Si: silicon with 1 As and 1 B added, and 1 Si removed, in charge state +1, structure 87adea by PBEsol → relative energy (starting structure = 0) -0.45 eV